[LDA] KLi2As (space group R3m): formation energy = -0.6 eV/atom
[MS-B86bl] ZrTiB4 (space group Immm): formation energy = -1.0 eV/atom
[PET-OMat-S (machine-learned potential)] AuCuIn4 (space group I422): formation energy = -0.1 eV/atom
[PBEsol] RaCd2Sb2 (space group P-3m1): formation energy = -0.5 eV/atom
[SOGGA] YRh3B2 (space group P6/mmm): formation energy = -0.8 eV/atom
[optPBE-vdW] Mg2BeHgZn2S6 (space group C2): formation energy = -1.1 eV/atom
[r2SCAN+rVV10] Sn5SiP6 (space group Cm): formation energy = 0.0 eV/atom
[MS-PBEl] CdBr3 (space group C2): formation energy = -0.7 eV/atom
[PBEsol] Be2Hg4Se5Te (space group P3m1): formation energy = -0.2 eV/atom
[MACE-MPA-0 (machine-learned potential)] Ga7P3As3Sb (space group R3m): formation energy = -0.3 eV/atom
[PET-OMAD-S (machine-learned potential)] PdAl4Si (space group R-3m): formation energy = -0.3 eV/atom
[PBEsol] La4IrIn3 (space group Pmm2): formation energy = -0.5 eV/atom